Computed values

With r2SCAN+U, we obtain for Mn₆Rb₅F₁₇ (Immm, #71) a largest atomic moment of 4.23 μB.

Calculations on Rb2NaGaBi2 (Ibam) with r2SCAN+rVV10 yield a bulk modulus of 18 GPa.

Calculations on indium tellurate (P321, #150) with DD-r2SCANH with spin-orbit coupling yield a calculated band gap of 4.32 eV.

Calculations on Mn2Ni4GaGe (P4/mmm) with DFT-r2SCAN yield an energy of formation of -0.35 eV per atom.